Simulation summary

transition state of the gas-phase ligand exchange Ta((CH3)3CN)(N(CH3)2)3 + SiH2I2 → Ta((CH3)3CN)(N(CH3)2)2I + SiH2IN(CH3)2, singlet path, step 2 of 2 by ωB97X-D3(BJ) → scissile Ta–N bond distance 2.32 Å, MBO of the Ta–N bond that breaks in the reaction 0.37, scissile Si–I bond distance 2.69 Å, MBO of the Si–I bond that breaks in the reaction 0.65, distance between the Ta and I atoms that become bonded in the reaction 2.87 Å, MBO(Ta–I) for the bond formed during the reaction 0.56
Ta(NH2)Br4 + NH3 → Ta(NH2)2Br3 + HBr (gas-phase protonolysis) by ωB97X-D3(BJ) → new Ta–N bond length in the first product 1.97 Å, Mayer bond index for the Ta-N bond formed in the first product 1.25, partial atomic charge (Hirshfeld) on Ta in product 1 0.61 e, H-Br distance (new bond, second product) 1.42 Å, Mayer bond index for the H-Br bond formed in the second product 0.99